Computed values

- monoclinic Ta2PtS7 (C2/m, no. 12): r2SCAN+rVV10 modulus of rigidity (G) 25.5 GPa, Young's modulus of elasticity 62.6 GPa, ν 0.23, D_calc 6.59 g/cm³, K 29.3 GPa, universal elastic anisotropy index 5.5
- cubic WMnRuGa (F-43m, no. 216): r²SCAN number of electrons in occupied 4s states per Ga atom 1.1, occupied Ga 4s band center relative to the Fermi level -8.10 eV, number of electrons in occupied 4p states per Ga atom 2.4, occupied Ga 4p band center relative to the Fermi level -4.23 eV
- orthorhombic Pd5Ga3 (Pbam, no. 55): r²SCAN bare intraband plasma frequency ħω_p 3.74 eV, lowest unscreened intraband plasma energy over electric-field directions 3.56 eV, localised surface plasmon Q factor (−ε_1/ε_2) for 633 nm light 0.35, solar absorptance of an opaque sample 37 %, T_vis of a 10 nm film 26 %, spectral width of the hyperbolic regime 0.00 eV
- tetragonal La2Ir4AlSi3 (P-4m2, no. 115): r²SCAN lanthanum electric field gradient (V_zz) 6.24 ×10²¹ V/m², (V_xx − V_yy)/V_zz at the La site 0.27, absolute value of the nuclear quadrupole coupling constant of lanthanum 31.1 MHz, frequency of the uppermost La NQR line 6.61 MHz, aluminum electric field gradient (V_zz) -0.82 ×10²¹ V/m², (V_xx − V_yy)/V_zz at the Al site 0.00
- monoclinic PbMgCrCl6 (Cc, no. 9): r2SCAN+U+rVV10 atomic volume 24.9 Å^3/atom
- CaNi3ZnC (P6/mmm): r²SCAN modulus of rigidity (G) 62.8 GPa, Young's modulus of elasticity 163 GPa, ν 0.30, D_calc 6.46 g/cm³, K 136 GPa, universal elastic anisotropy index 0.44
- tetragonal CaScPd2 (P4/mmm, no. 123): r²SCAN imaginary part of the interband dielectric function at 0.5 eV 41, imaginary part of the interband dielectric function at 0.75 eV 32, imaginary part of the interband dielectric function at 1 eV 31, imaginary part of the interband dielectric function at 1.25 eV 24, imaginary part of the interband dielectric function at 1.5 eV 12, imaginary part of the interband dielectric function at 2 eV 6.2
- monoclinic MgNiIr2 (Cm, no. 8): r²SCAN ρ × λ (worst axis) 18.0 ×10⁻¹⁶ Ω m²